DFT results

LAK gives a neutral vacancy on the Mo sublattice (VMo) (site 1 of 2) in molybdenum mononitride (P6_3/mmc, no. 194) (32-atom supercell, N-rich conditions) (remark: doubtful: it includes the strain energy of another functional's geometry) an E_form of -0.19 eV.
DFT-PBE gives the (100) face of NaLaCd4P4 (P2/m, no. 10) (7.0 Å slab) a conduction band minimum below the vacuum level of 3.20 eV.
hybrid DFT (HSE06) gives a 2D sheet of molybdenum disulphide a calculated maximum gap around the Fermi energy of 2.235 eV and a calculated E_gap (HOMO-LUMO) of 2.235 eV.
DFT-PBEsol gives the (010) face of Ta3WMo2 (Amm2, no. 38) (4.8 Å slab) a calculated E_g of 0.00 eV.